DFT results

| Crystal | Symmetry | Case | Method | r_min(Ni–Si), charge state q = -4 [Å] |
|---|---|---|---|---|
| Si2ON2 | Cmc21 | interstitial Ni | DD-RSH-CAM | 2.36 |